First-principles data

formula	symmetry	system	method	remark	net magnetic moment [μB/atom]
MnHgTe2(11-20) slab	#160	9.1 Å thick film	DFT-PBEsol	not the ground state	1.24
FeB-type MnB	Pnma	(001) surface, 6.2 Å film	DFT-r2SCAN	-	1.32
Fe3Ni2(100) slab	#12	17.4 Å thick film	DFT-PBE	-	1.88
FeBC(10-10) slab	#186	9.4 Å thick film	DFT (LDA)	-	0.80
MnZnS2	-	thin (110)-oriented layer, thickness ≈ 7 Å, indexed as {100} in the underlying cubic cell	DFT-HSE06	-	1.24
MnFeCo2B2	#42	-	DFT-r2SCAN	-	1.14
CoCdAs(100) slab	#129	4.0 Å thick film	DFT-PBEsol	-	0.26
H2CrO2	Cmc21	sheet, 2 layers	rVV10	not the ground state	0.80
orthorhombic YCrO3(001) slab	-	5.2 Å thick film	DFT-PBEsol	not the ground state	0.60
CoFe	-	thin (110)-oriented layer, roughly 12 Å in thickness, outermost Fe sites occupied by Ti	DFT-PBE	-	1.51
CoNiCu(010) slab	#44	7.0 Å thick film	DFT-PBE	-	0.78
TiAu2	I4/mmm	(100) surface, 8.5 Å film	DFT-PBEsol	-	0.18